r2SCAN+D3(BJ) gives PtNb2S6 in P1 a density of states within about 0.4 eV of the Fermi energy of 0.363 states/eV per atom and a ΔE relative to the C2/m configuration of -2.133 meV/atom.
DFT-HSE06 predicts that TiNbCo2Cu in Pmc21 has a density of states within about 0.4 eV of the Fermi energy of 0.513 states/eV per atom.
DFT-r2SCAN gives MnCo2Pd9 in P4/mmm (on the lattice of MnCo2Ni9) a density of states within about 0.4 eV of the Fermi energy of 0.748 states/eV per atom, a spin polarization near the Fermi level of -31.53 %, an isotropic shear modulus μ (Hill approximation) of 185.5 GPa, a Young's modulus (Voigt–Reuss–Hill average) of 507.4 GPa, a C11 of 761.7 GPa and a C12 of 594.0 GPa.
BLYP gives SrCu2O3 in Pmmn (-1% uniaxial strain along [001]) a density of states within about 0.4 eV of the Fermi energy of 0.335 states/eV per atom, an E_strain of 0.410 meV/atom and a uniaxial stress (tension positive) of -0.973 GPa.